Computed values

PBE gives orthorhombic In₂N₅Sc₂Y [Immm] (under biaxial strain of -1% in the (100) plane) an electron effective mass of 0.60 electron masses.

PBEsol gives monoclinic ordered Cs₀.₅Rb₁.₅Se₃ [Cm] (under biaxial strain of -3% in the (001) plane) an electron effective mass of 0.48 electron masses.

PBE+D3 gives trigonal CaP₂Zn₂ [P3̄m1] (under biaxial strain of +1.5% in the (112̄0) plane) an electron effective mass of 0.33 electron masses.

PBE predicts that orthorhombic BaMgO₆Ti₂ [Pmm2] (remark: doubtful) has an electron effective mass of 1.03 electron masses.

mBJ gives orthorhombic B₃N₂P [Imm2] (-0.8% axial strain in the [100] direction) an electron effective mass of 0.37 electron masses.

PBEsol gives tetragonal HfO₆Sr₂Zr [P4/mbm] an electron effective mass of 0.67 electron masses.

PBE+D3(BJ) gives Zn4S3Te [Cm] an electron effective mass of 0.15 electron masses.

SCAN predicts that hexagonal C₂SiTi [P6₃mc] (under biaxial strain of +0.8% in the (112̄0) plane) has an electron effective mass of 0.69 electron masses.

PW91 gives trigonal ordered In₀.₅Sc₀.₅N [P3m1] (at the lattice parameters of InGaN₂) an electron effective mass of 0.24 electron masses.

LDA gives cubic K₂NbO₆Ta [Fm3̄m] an electron effective mass of 0.37 electron masses.

PBEsol predicts that cubic CdGa₄MgO₈ [F4̄3m] (+2% strain along the [110] axis, no transverse cell relaxation) has an electron effective mass of 0.23 electron masses.

r2SCAN+D3(BJ)-ATM gives orthorhombic Au₂KLiS₂ [Amm2] an electron effective mass of 0.43 electron masses.

WC predicts that GeSi11 [P-4m2] (remark: doubtful) has an electron effective mass of 0.26 electron masses.

GLLB-SC gives FLi (pressurized to 20 GPa) an electron effective mass of 1.01 electron masses.

PBE gives tetragonal BaO₂Sn [P4mm] (at the lattice parameters of PbSnO₂) an electron effective mass of 0.35 electron masses.

r2SCAN predicts that orthorhombic O₆Pb₂TiZr [Imm2] (shear strain of +2.25% between the [001] and [010] directions) has an electron effective mass of 1.03 electron masses.

LDA gives tetragonal ordered Hf₀.₇₅Zr₀.₂₅O₂ [P4̄m2] (under biaxial strain of +1.6% in the (110) plane) an electron effective mass of 0.90 electron masses.

r2SCAN+rVV10 gives monoclinic Ag₄O₄SnSr [C2] (remark: doubtful) an electron effective mass of 1.33 electron masses.

PBEsol gives Ga5PAs4 [R3m] (+1.5% biaxial strain in the (0001) plane) an electron effective mass of 0.03 electron masses.

PBEsol gives rhombohedral ordered Ge₀.₇Si₀.₃ [R3m] (remark: doubtful) an electron effective mass of 0.13 electron masses.

r2SCAN predicts that trigonal ordered AlP₀.₅As₀.₅ [P3m1] (shear strain of +3.6% between the [0001] and [11̄00] directions) (remark: doubtful) has an electron effective mass of 0.36 electron masses.

PBEsol gives LiCuIn2Te4 [I-4] an electron effective mass of 0.08 electron masses.

PBEsol gives ferroelectric LiNbO₃ (-1% axial strain in the [112̄0] direction) (remark: doubtful) an electron effective mass of 1.20 electron masses.

rev-vdW-DF2 predicts that trigonal Ge₂SbScSe₅ [P3m1] (under biaxial strain of -0.75% in the (0001) plane) has an electron effective mass of 0.58 electron masses.